Calculations on Zn<sub>Au</sub> (site 1 of 2) in BaLaAu<sub>4</sub> (I-4m2) (1/20 substitution) with r2SCAN meta-GGA yield a substitution energy E<sub>sub</sub> of 0.28 eV.
Calculations on Cu<sub>Ga</sub> in Ga<sub>2</sub>S<sub>2</sub>Te (I4<sub>1</sub>md) (1/16 substitution) with HSE06 hybrid DFT yield a substitution energy E<sub>sub</sub> of 2.71 eV.